DFT results

Calculations on RbNaNp2Br8 (P-1) with r2SCAN+rVV10 yield a CBM effective mass of 27.00 m0.
With r²SCAN, we obtain for AcGaAlH (No. 156) a CBM effective mass of 0.34 m0.
With r2SCAN+rVV10, we obtain for ordered Na<sub>0.5</sub>Li<sub>0.5</sub>Br (No. 122) a CBM effective mass of 0.41 m0.
With r²SCAN, we obtain for Cu2MgV2O8 (C2/m) a CBM effective mass of 13.00 m0.
With r2SCAN+U, we obtain for Mn<sub>2</sub>HfTiO<sub>6</sub> (No. 146) a CBM effective mass of 4.70 m0.
Calculations on Cs<sub>2</sub>Hg<sub>3</sub>I<sub>8</sub> (No. 8) with r2SCAN+rVV10 yield a CBM effective mass of 0.41 m0.
With r2SCAN+rVV10, we obtain for C<sub>11</sub>H<sub>17</sub>Br<sub>2</sub>N<sub>3</sub>Zn (No. 2) a CBM effective mass of 11.00 m0.
With r2SCAN+rVV10, we obtain for AmS2Cl2 (C2/m) a CBM effective mass of 4.20 m0.
With r2SCAN+U, we obtain for SrEuNiWO<sub>6</sub> (No. 216) a CBM effective mass of 3.30 m0.
With r2SCAN+rVV10, we obtain for CsNaPdBi2 (Cmcm) a CBM effective mass of 0.27 m0.
With r2SCAN+U+rVV10, we obtain for KPbCrCl<sub>6</sub> (No. 149) a CBM effective mass of 10.00 m0.
Calculations on Zr2Ni2InSb (I-42d) with r²SCAN yield a CBM effective mass of 0.63 m0.
With r2SCAN+rVV10, we obtain for BaCa<sub>2</sub>Bi<sub>2</sub> (No. 164) a CBM effective mass of 0.55 m0.
With r2SCAN+rVV10, we obtain for AgInSiSe<sub>4</sub> (No. 82) a CBM effective mass of 0.21 m0.
Calculations on Na<sub>3</sub>Mo(PO<sub>4</sub>)<sub>2</sub> (No. 164) with r2SCAN+U yield a CBM effective mass of 2.90 m0.
With r2SCAN+U+rVV10, we obtain for K3NaCo2Cl8 (P-3m1) a CBM effective mass of 26.00 m0.